Calculated properties

Crystal	System	Functional	Remark	Bond dissociation energy at 0 K [eV]
gas-phase dissociation Ir(acac)(CO) → Ir(acac) + CO	acac: acetylacetonato	r²SCAN-D4//ωB97X-D3(BJ)	not checked against measurements	3.43
gas-phase dissociation ZnEt2(py) → ZnEt(py) + C2H5	py: pyridine	PBE0-D3(BJ)//ωB97X-D3(BJ)	not checked against measurements	2.53
the gas-phase dissociation Ti(MeCp)I3 → Ti(MeCp)I2 + I	-	B2GP-PLYP-D3(BJ)//ωB97X-D3(BJ)	not checked against measurements	2.81
gas-phase dissociation Te(tBu) → Te + tBu	-	B2GP-PLYP-D3(BJ)//ωB97X-D3(BJ)	not checked against measurements	1.99
gas-phase dissociation AlMeBr2 → AlMeBr + Br	-	CCSD(T)//ωB97X-D3(BJ)	not checked against measurements	4.37
gas-phase bond fission of SnH(OH)3 yielding Sn(OH)3 + H	-	r²SCAN-D4//ωB97X-D3(BJ)	not checked against measurements	2.85
reaction SnCl2(OH2)(g) → SnCl2(g) + H2O(g)	-	B2GP-PLYP-D3(BJ)//ωB97X-D3(BJ)	not checked against measurements	0.62
the gas-phase dissociation W(CF3)F5 → W(CF3)F4 + F	-	ωB97M-V//ωB97X-D3(BJ)	not checked against measurements	4.29
gas-phase dissociation V(O)Me2 → VMe2 + O	-	PBE0-D3(BJ)//ωB97X-D3(BJ)	not checked against measurements	6.23
reaction Ga(NCO)3(g) → Ga(NCO)2(g) + NCO(g)	-	PBE0-D3(BJ)//ωB97X-D3(BJ)	not checked against measurements	4.13
gas-phase bond fission of SiF2Cl2 yielding SiF2Cl + Cl	-	B2GP-PLYP-D3(BJ)//ωB97X-D3(BJ)	not checked against measurements	4.84
the gas-phase dissociation MoMeF4 → MoMeF3 + F	-	ωB97M-V//ωB97X-D3(BJ)	not checked against measurements	4.06
the gas-phase dissociation BH2(NEtMe) → BH2 + NEtMe	-	ωB97M-V//ωB97X-D3(BJ)	not checked against measurements	5.65
the gas-phase dissociation WO2Cl2 → WOCl2 + O	-	CCSD(T)//ωB97X-D3(BJ)	not checked against measurements; some of this molecule's thresholds have a large triples correction; a ground state's spin is unsure	7.10
the gas-phase dissociation GeMe(NMe2) → GeMe + NMe2	-	CCSD(T)//ωB97X-D3(BJ)	not checked against measurements	3.39
reaction MgCl(NH2)(g) → MgCl(g) + NH2(g)	-	r²SCAN-D4//ωB97X-D3(BJ)	not checked against measurements	3.31